DFT results

Formula  System  Theory  Remark  log10 of the probability of reaction per impinging gas molecule at 300 °C, provided the layer does not block it
the reaction N2H4* → NH2NH* + H* on Ru(0001) precovered with 1.9 chd per nm²  1.59 nm² cell, chd: 1,3-cyclohexadiene  harmonic transition-state theory on r²SCAN+rVV10//rev-vdW-DF2  the same calculation in rev-vdW-DF2 missed its lab check on clean surfaces' barriers; any barrier to entering the layer is left out  0.0
reaction MoCp(CO)2(NO)* → Mo(CO)2(NO)* + (Cp)* on Mo(110) precovered with 11.4 O per nm²  in-plane cell area 1.75 nm²  harmonic transition-state theory on optB88-vdW//rev-vdW-DF2  the same calculation in rev-vdW-DF2 missed its lab check on clean surfaces' barriers; the layer has a lower arrangement that the search missed; the layer rearranges into a higher form than its reference, and a lower one may exist; may be too fast, as any rise to the separated fragments isn't counted  -9.6
surface reaction NH<sub>3</sub>(ads) → NH<sub>2</sub>(ads) + H(ads) on Cp-covered Ir(211) (1.6 Cp nm⁻²)  in-plane cell area 1.82 nm²  harmonic transition-state theory on r²SCAN+rVV10//rev-vdW-DF2  the same calculation in rev-vdW-DF2 missed its lab check on clean surfaces' barriers; any barrier to entering the layer is left out  -0.1